Simulation summary

At the r²SCAN level, an In atom (bonded to 5 O; 3.65 Å from the defect) at an O vacancy with one H 2.3 Å away (charge -1; as H on metal; the missing O was bonded to 1 In and 2 Ga; the metals nearest to the vacant site are Ga at 1.7 Å, In at 1.7 Å, Ga at 2.2 Å, Zn at 3.2 Å and In at 3.2 Å) in amorphous In-Ga-Zn-O (In:Ga:Zn = 2:1:1) (remark: not checked against measurements; a learned potential made the glass; it may ionize in a larger cell; metals trap two of the electrons, and in HSE06 such forms are almost never as stable as charge +1; without the cell's charged background, about 0.2 eV higher per unit of positive charge; with the core hole its sign may differ) shows an initial-state In 1s binding energy relative to the average for indium in the defect-free film of 0.29 eV and a change in the atom's initial-state In 1s binding energy on introducing the defect of 0.06 eV. At the r²SCAN level, an In atom (bonded to 4 O and 1 H; to 5 O without the defect; 1.84 Å from the defect) at an O vacancy holding one H (charge +1; as H on metal; the missing O was bonded to 1 In and 2 Ga; nearest metals Ga at 1.6 Å, In at 2.1 Å, Ga at 2.1 Å, In at 3.5 Å and Ga at 3.7 Å) in amorphous In-Ga oxide (In:Ga = 1:1) (remark: not checked against measurements; a learned potential made the glass; without the cell's charged background, about 0.2 eV higher per unit of positive charge; with the core hole its sign may differ) shows an initial-state In 1s binding energy relative to the average for indium in the defect-free film of 0.15 eV and a change in the atom's initial-state In 1s binding energy on introducing the defect of 0.56 eV. At the r²SCAN level, an In atom (neighbours O at 2.07, 2.09, 2.15, 2.20 and 2.21 Å; nearest metal In at 3.28 Å) in amorphous In-Ga oxide (In:Ga = 3:1) (defect-free, quenched sample 5) (remark: not checked against measurements; a learned potential made the glass) shows an initial-state In 1s binding energy relative to the average for indium in the defect-free film of 0.30 eV. According to r²SCAN, an In atom (bonded to 6 O; 3.79 Å from the defect) at an O vacancy holding two H (charge 0; as two H on metals; the missing O was bonded to 3 In and 1 Ga; nearest metals Ga at 1.8 Å, In at 2.3 Å, In at 2.4 Å, In at 2.5 Å and In at 3.6 Å) in amorphous In-Ga-Zn-O (In:Ga:Zn = 10:1:1) (remark: not checked against measurements; a learned potential made the glass; includes a lasting rearrangement of the glass; with the core hole its sign may differ) has an initial-state In 1s binding energy relative to the average for indium in the defect-free film of 0.00 eV and a change in the atom's initial-state In 1s binding energy on introducing the defect of -0.02 eV.